First-principles data

## PdTeI in P42/mmc, r2SCAN-optimized geometry
HSE06 results
remark: without dispersion, so weakly bound layers or chains may lie too far apart
average Fermi velocity: 10.7 ×10⁵ m/s

## amorphous In-Ga-Zn-O (In:Ga:Zn = 3:2:1), O atom (bonded to 2 In and 1 Ga; 3.32 Å from the defect) at an O vacancy holding one H (charge +1; as H on metal; the missing O was bonded to 3 In and 1 Ga; nearest metals Ga at 2.1 Å, In at 2.2 Å, In at 2.3 Å, In at 2.6 Å and Zn at 3.6 Å)
r2SCAN results
remark: not checked against measurements; a learned potential made the glass; without the cell's charged background, about 0.2 eV higher per unit of positive charge; with the core hole its sign may differ
ΔEB(O 1s, initial state) with respect to the pristine-film O average: -0.34 eV
O 1s binding energy shift in the initial-state approximation, relative to the same atom without the defect: 0.01 eV